Calculated properties

- Ca3Mg3In2Ga in P-62m, (10-10) surface, 20.6 Å film: PBEsol surface energy per unit area 0.91 J/m²
- tetragonal LaRhPF in P4/nmm, (100)-oriented surface, 9.7 Å thin film: r2SCAN surface energy per unit area 1.16 J/m²
- orthorhombic plutonium (Pu) in Fddd, (010)-oriented surface, 9.7 Å thin film: MS-B86bl (remark: doubtful: it includes the strain energy of another functional's geometry) surface energy per unit area 2.34 J/m²
- tetragonal Ti4CoGe3 in I4/mcm, (101)-oriented surface, 8.8 Å thin film: HISS (remark: doubtful: it includes the strain energy of another functional's geometry) surface energy per unit area 1.96 J/m²
- cubic ScIrCoIn in F-43m, (110)-oriented surface, 4.4 Å thin film: vdW-DF (remark: doubtful: it includes the strain energy of another functional's geometry) surface energy per unit area 1.36 J/m²
- cubic CaInF6 in Fm-3m, (001)-oriented surface, 8.6 Å thin film: r²SCAN+D3(BJ) surface energy per unit area 0.33 J/m²
- Mg2Zn3Te5 in I-4m2, (100) surface, 8.8 Å film: PET-OMat-S (machine-learned potential) surface energy per unit area 0.25 J/m²
- Au5Ag4Ge in P4/mmm, (101) surface, 11.4 Å film: r2SCAN surface energy per unit area 0.93 J/m²
- monoclinic CaH2PbO2Br2 in Cm, (010)-oriented surface, 9.7 Å thin film: r2SCAN surface energy per unit area 0.45 J/m²
- TaSi2C3 in I-4m2, (100) surface, 4.8 Å film: PBEsol surface energy per unit area 2.11 J/m²
- RbHoS2 in R-3m, (11-20) surface, 4.0 Å film: SevenNet-l3i5 (machine-learned potential) (remark: not the ground state) surface energy per unit area 0.41 J/m²
- rhombohedral PtPdNi2 in R-3m, (11-20)-oriented surface, 4.0 Å thin film: PBEsol surface energy per unit area 2.28 J/m²
- Fe2Co3Ni2 in C2/m, (100) surface, 11.5 Å film: TM (remark: doubtful: it includes the strain energy of another functional's geometry) surface energy per unit area 3.10 J/m²
- tetragonal Zr2Ni2GeSb in I-42d, (110)-oriented surface, 6.3 Å thin film: SevenNet-l3i5 (machine-learned potential) surface energy per unit area 1.35 J/m²
- orthorhombic BaAg2HfSe4 in I222, (001)-oriented surface, 12.8 Å thin film: HSE06 surface energy per unit area 0.19 J/m²
- tetragonal Ag3Cu2 in P4/mmm, (110)-oriented surface, 8.0 Å thin film: HSE06 (remark: doubtful: it includes the strain energy of another functional's geometry) surface energy per unit area 0.97 J/m²
- Ca2Hf3O8 in C2/m, (100) surface, 5.2 Å film: LDA (remark: doubtful: it includes the strain energy of another functional's geometry) surface energy per unit area 0.85 J/m²
- tetragonal Ag2CuSnSe4 in I-4, (100)-oriented surface, 5.9 Å thin film: PBEsol surface energy per unit area 0.45 J/m²
- Ti2VGe6 in C222, (001) surface, 13.4 Å film: HSE06 (remark: doubtful: it includes the strain energy of another functional's geometry) surface energy per unit area 1.74 J/m²
- tetragonal Ti4VN4 in I4/m, (001)-oriented surface, 6.3 Å thin film: PBEsol surface energy per unit area 1.74 J/m²
- Mg2LaPt2 in I4/mmm, (100) surface, 8.1 Å film: N12 (remark: doubtful: it includes the strain energy of another functional's geometry) surface energy per unit area 1.19 J/m²
- rhombohedral BaAu2Sn in R-3m, (11-20)-oriented surface, 11.9 Å thin film: r2SCAN surface energy per unit area 0.60 J/m²
- monoclinic ordered In0.5Ga0.5P in Cm, (010)-oriented surface, 10.0 Å thin film: HSE06 surface energy per unit area 0.73 J/m²
- monoclinic CdGa2SnO6 in C2/c, (001)-oriented surface, 5.5 Å thin film: PBEsol surface energy per unit area 0.74 J/m²